Simulation summary

HSEsol predicts that NiSnF<sub>6</sub> (space group R-3) (at 10 GPa) (remark: without LO-TO splitting) has a highest zone-center phonon of 661 cm⁻¹.